r²SCAN-D4//ωB97X-D3(BJ) run on gas-phase dissociative electron attachment e⁻ + Si(nBu)Cl3 → SiCl3 + nBu⁻ (remark: not checked against measurements) finished: thermochemical threshold energy at 0 K = 3.73 eV
r²SCAN+rVV10 run on structurally rearranged, initially clean (001) face of monoclinic HfO2 that has adsorbed 0.9 HCl molecules per square nanometer, 1.05 nm² surface cell finished: highest occupied level of the slab's upper half (relative to vacuum) = -7.79 eV, lowest unoccupied level of the slab's upper half (relative to vacuum) = -2.87 eV
B2GP-PLYP-D3(BJ)//ωB97X-D3(BJ) run on the gas-phase dissociation IrF2(NH2) → IrF2 + NH2 (remark: not checked against measurements) finished: bond dissociation energy at 0 K = 2.75 eV
rev-vdW-DF2//r²SCAN+rVV10 run on 2×1-reconstructed Ge(100) with both atoms of each dimer terminated by one H apiece, reaction PCl3 → PCl2* + Cl*, 1.28 nm² supercell (remark: not checked against measurements; other bonds change too) finished: reaction energy (from the separated reactants to the adsorbed products) = 0.06 eV
B2GP-PLYP-D3(BJ)//ωB97X-D3(BJ) run on gaseous RhH(PF3)4, name: hydridotetrakis(trifluorophosphine)rhodium (remark: not checked against measurements) finished: vertical ionization energy = 9.74 eV, adiabatic ionization energy = 8.51 eV, adiabatic electron affinity = 1.02 eV, anion vertical detachment energy = 2.60 eV
r²SCAN+rVV10 run on bare TiN(100), bis(ethylcyclopentadienyl)ruthenium adsorbed on a full inhibitor layer of pivalic acid (bound by tBuCOOH → C5H9O2* + ½ H2; 3.9 per nm²), less one molecule per cell,, 1.78 nm² cell (remark: not checked against measurements; its electronic state is in doubt) finished: molecular adsorption energy (negative if bound) = -0.62 eV
ωB97M-V//ωB97X-D3(BJ) run on the gas-phase dissociative electron attachment e⁻ + Si(NMe2)(OMe) → Si(NMe2) + OCH3⁻ (remark: not checked against measurements) finished: thermochemical threshold energy at 0 K = 3.14 eV
r²SCAN+rVV10 run on stepped Si(001)-(2×1) with rebonded SB steps, H-terminated except at the reaction site, reaction H2O(g) → OH* + H* (dissociative adsorption) at the two atoms of the upper terrace's last dimer (bare Si and bare Si), 4.73 nm² surface cell finished: zero-point correction to the activation barrier (from the adsorbed state) = -0.15 eV, zero-point correction to the transition-state energy (relative to the separated reactants) = -0.05 eV, zero-point correction to the adsorption energy before reaction = 0.09 eV, zero-point correction to the reaction energy (from the separated reactants to the product) = 0.01 eV
rev-vdW-DF2 run on the reaction HCl* → Cl* + H* on Co/Si-terminated CoSi(100) precovered with 8.5 Cl per nm², 1.17 nm² cell (remark: this method missed its lab check on clean surfaces' barriers; the surface itself rearranges; the layer rearranges into a higher form than its reference, and a lower one may exist) finished: reverse activation barrier from the separately adsorbed products = 0.44 eV
DD-PBE0 on HSE06 geometries run on zinc-blende SiGe, H_i-V_Si pair, an ordered alloy, charge 0, spin 1/2, about Cs symmetry, nucleus: Ge with 3 Si at 2.40 to 2.50 Å and 1 H at 2.75 Å, 3.71 Å from the atom with the most spin, mean of 2 alike finished: net spin on the atom (in its Voronoi cell) = 0.033 electrons
LDA run on tetragonal (P42/nmc) Hf0.5Zr0.5O2 co-doped with La on 6.25% and Al on 6.25% of the cation sites, with compensating vacancies on 3.12% of the O sites, zero stress, one Hf14Zr14La2Al2O62 special quasirandom structure (SQS) (remark: the same calculation in r2SCAN+rVV10 missed its lab check; the tetragonal cell is distorted, and is tetragonal only on average) finished: mean static permittivity (at fixed strain) = 28.4, lowest principal static permittivity (at fixed strain) = 24.1, middle principal static permittivity (at fixed strain) = 27.5, highest principal static permittivity (at fixed strain) = 33.6
HSE06 on r²SCAN geometries run on amorphous In-Zn oxide (In:Zn = 1:3), Zn atom (bonded to 4 O; 3.52 Å from the defect) at an O vacancy holding one H (charge -1; as H on metal; the missing O was bonded to 1 In and 3 Zn; nearest metals Zn at 1.5 Å, Zn at 1.8 Å, In at 2.0 Å, Zn at 2.5 Å and Zn at 3.1 Å) (remark: such values missed their lab check; a learned potential made the glass; it may ionize in a larger cell; metals trap two of the electrons, and in HSE06 such forms are almost never as stable as charge +1) finished: quadrupole coupling C_Q of ⁶⁷Zn = 46.2 MHz
optB88-vdW//rev-vdW-DF2 run on the reaction cyclo[C(CHCH3)CCHCHCH]* → cyclo[C(CHCH2)CCHCHCH]* + H* on Ru(10-15) (remark: not checked against measurements) finished: reaction energy (each species adsorbed separately) = -0.54 eV
LDA run on In-substituted wurtzite Al0.67Sc0.33N (4.17% cation-site substitution), zero pressure, single Al30Sc16In2N48 SQS realization, lowest switching path found with all atoms free to move independently, 48 f.u. (remark: not checked against measurements) finished: switching barrier = 64.8 meV per formula unit
ωB97M-V/SMD//B3LYP-D4 with 12 explicit outer waters run on aqueous [Ni(NCS)(H2O)5]⁺, octahedral, triplet, ligand bound by 1 N; ligand, in any protonation state: thiocyanate finished: total intrinsic atomic orbital charge on the outer waters = 0.39 e
r²SCAN with HSE06 band edges run on B-Ta2O5, point defect H_i, chemical potentials referenced to the elemental phases (remark: a lower state may be missing; not checked against measurements) finished: formation energy with Fermi level in mid gap = -0.87 eV, most stable charge with Fermi level in mid gap = 1 e
ωB97X-D3(BJ) run on gaseous CuF(dmap), name: (1-dimethylamino-2-propoxo)fluorocopper finished: Hirshfeld charge on the Cu atom = 0.62 e, Hirshfeld charge on the F atom = -0.47 e, Hirshfeld charge on the 1-dimethylamino-2-propoxo ligand = -0.15 e, Hirshfeld spin population on the Cu atom = 0.70, Hirshfeld spin population on the F atom = 0.05, Hirshfeld spin population on the 1-dimethylamino-2-propoxo ligand = 0.25
r²SCAN-D4//ωB97X-D3(BJ) run on reaction HfO(OH)2(g) → Hf(OH)2(g) + O(g) (remark: not checked against measurements) finished: bond dissociation energy at 0 K = 7.42 eV
HSE06 on r²SCAN geometries run on amorphous phase of In-Ga-Zn-O with 2:1:1 cation stoichiometry, In atom (bonded to 5 O; to 6 O without the defect; 2.45 Å from the defect) at an O vacancy (charge +2; the missing O was bonded to 2 In and 1 Ga; nearest metals In at 2.3 Å, Ga at 2.4 Å, In at 2.4 Å, In at 2.7 Å and Ga at 3.5 Å) (remark: such values missed their lab check, which had only other elements; a learned potential made the glass; includes a lasting rearrangement of the glass) finished: quadrupole coupling C_Q of ¹¹⁵In = 128 MHz
r2SCAN run on InAs in F-43m, (110) antiphase boundary, after in-plane rigid-body translation from the ideal structure, free electron concentration 2×10²⁰ cm⁻³ finished: expansion normal to the fault = 0.04 Å
transition-state theory on RPBE with r²SCAN+rVV10's prefactor run on a single Mo adatom on W(110) with Zn in a quarter of its top layer (remark: not checked against measurements; the added element's arrangement is assumed) finished: rate per path of hopping in the easiest direction (25 °C) = 1.1e-16 s⁻¹, rate per path of hopping in the easiest direction (100 °C) = 5.9e-11 s⁻¹, rate per path of hopping in the easiest direction (250 °C) = 0.00020 s⁻¹, rate per path of hopping in the easiest direction (400 °C) = 0.85 s⁻¹
harmonic transition-state theory on r²SCAN+rVV10//rev-vdW-DF2 run on ALD surface step HCOOH* + O* → HCOO* + OH* on Mo(110) with 10.7 nm⁻² of preadsorbed O, surface cell area 1.12 nm² (remark: the same calculation in rev-vdW-DF2 missed its lab check on clean surfaces' barriers; the layer has a lower arrangement that the search missed) finished: log10 of the backward rate constant in s⁻¹ (300 °C, per site at unit coverages) = 5.7
r2SCAN run on amorphous In-Ga oxide (In:Ga = 1:5), In atom (neighbours O at 2.10, 2.14, 2.16, 2.16, 2.17 and 2.34 Å; nearest metal Ga at 2.95 Å; 4.62 Å from the defect) at an O vacancy (charge +1; the missing O was bonded to 3 Ga; nearest metals Ga at 1.5 Å, Ga at 2.4 Å, Ga at 2.7 Å, Ga at 2.8 Å and Ga at 3.1 Å) (remark: not checked against measurements; a learned potential made the glass; it may ionize in a larger cell; this method's Ga and In couplings were 30 to 70% too small in two measured radicals; the isotropic part lacks core polarization; this form is never the stable one in HSE06) finished: isotropic ¹¹⁵In hyperfine coupling = 340 MHz, principal ¹¹⁵In hyperfine value (smallest in size) = 335 MHz, principal ¹¹⁵In hyperfine value (middle in size) = 336 MHz, principal ¹¹⁵In hyperfine value (largest in size) = 349 MHz
DD-PBE0 run on hydrogen interstitial (H_i) in a-In-Ga-Zn-O with In:Ga:Zn = 2:1:3, Δμ = 0 relative to ½H2, E_F = CBM, sample 3 with 162 atoms (remark: a learned potential made the glass; the activation energy is too high, to judge by measurements) finished: lowest formation energy plus long-range migration barrier (charge +1) = 0.58 eV
CCSD(T)//PBE0-D3(BJ) run on the gas-phase reaction AuCl(OH2) → AuCl + H2O finished: bond dissociation enthalpy at 298 K = 111.5 kJ/mol
rev-vdW-DF2 run on reaction SiOC(CH3)(CHC(CH3)(O))* → acac* + Si* on Si-terminated PtSi(011) (axes b < a < c), acac: acetylacetonate (remark: not checked against measurements) finished: reaction energy (each species adsorbed separately) = 0.41 eV
r²SCAN ΔSCF on r²SCAN+rVV10 geometries run on (0001)-oriented wurtzite-phase ZnO, surface-hydroxylated to 5.6 bridging OH groups/nm², In atom (in C2H6In; bonded to 2 C, and to 2 O of the surface) of reacted InMe3 (split into C2H6In (on O) and CH3 (on Zn)), areal coverage of 0.92 per square nanometer (remark: its lab check passed, but had no case like this; the slab has an unscreened polarization field; the slab's own field lowers the top's lines by roughly 0.2 eV against the substrate's; its calibration, in a metal, may not carry over; other products may be lower) finished: core-level In 3d5/2 binding energy (from the vacuum level of the adsorbate-free surface, calibrated to one measured line) = 447.49 eV
scalar-relativistic PBE0 run on isolated neutral In–Sb atom pair, lowest-energy electronic solution found, vs. two non-interacting atoms (remark: not checked against measurements) finished: interaction energy (1.4 Å apart) = 48.73 eV, interaction energy (1.5 Å apart) = 31.80 eV, interaction energy (1.6 Å apart) = 20.69 eV, interaction energy (1.8 Å apart) = 8.341 eV, interaction energy (2 Å apart) = 2.785 eV, interaction energy (2.2 Å apart) = 0.281 eV
r2SCAN run on amorphous phase of In-Ga-Zn-O with 3:2:1 cation stoichiometry, O atom (bonded to 2 In and 2 Zn; 3.60 Å from the defect) at an O vacancy (charge +2; the missing O was bonded to 2 In, 1 Ga and 1 Zn; nearest metals Zn at 2.5 Å, In at 2.8 Å, Ga at 2.8 Å, In at 3.3 Å and In at 3.5 Å) (remark: not checked against measurements; a learned potential made the glass; includes a lasting rearrangement of the glass; without the cell's charged background, about 0.2 eV higher per unit of positive charge; with the core hole its sign may differ) finished: initial-state O 1s binding-energy shift (relative to its element's mean in the defect-free film) = 0.24 eV, initial-state O 1s binding-energy shift (relative to the same atom without the defect) = -0.12 eV
PBEsol run on rhombohedral LaAlO3 in R-3c, chlorine diffusing interstitially, path: the lowest for long-range travel, charge +1 (remark: rough, as the host's stress is far from linear; a rival form or path lies close; depends on the cell's size; not checked against measurements) finished: lowest principal value of the saddle's elastic dipole less the ground state's orientation average (positive if it expands the crystal) = -12.1 eV, middle principal value of the saddle's elastic dipole less the ground state's orientation average (positive if it expands the crystal) = -6.9 eV, highest principal value of the saddle's elastic dipole less the ground state's orientation average (positive if it expands the crystal) = 17.5 eV
HSE06 run on O2 on S's site in free-standing monolayer 1T-SnS2 (remark: one charge is never the lowest in HSE06 (negative U); such values missed their lab check) finished: transition level above valence band (+2/+1) = 0.78 eV, transition level below conduction band (+2/+1) = 1.74 eV, transition level relative to the vacuum level (+2/+1) = -6.66 eV, transition level above valence band (+1/0) = 0.36 eV, transition level below conduction band (+1/0) = 2.17 eV, transition level relative to the vacuum level (+1/0) = -7.08 eV
PBEsol on rescaled r²SCAN geometries run on NiSi in Pnma, freestanding 1.84 nm (010) film, 11 layers of atoms, upper face decorated with ordered fluorine adatoms (3.5 nm⁻²), J ∥ [001], T = 300 K (remark: not checked against measurements) finished: ballistic conductance per width = 8.74 G₀/nm, ballistic conductance per cross-sectional area = 0.370 ×10¹⁵ S/m², ratio to the bulk's ballistic conductance per area = 0.723, ratio to the bulk's conductivity (at the same constant relaxation time) = 0.445, ratio to the clean film's ballistic conductance (along the same crystal direction) = 0.801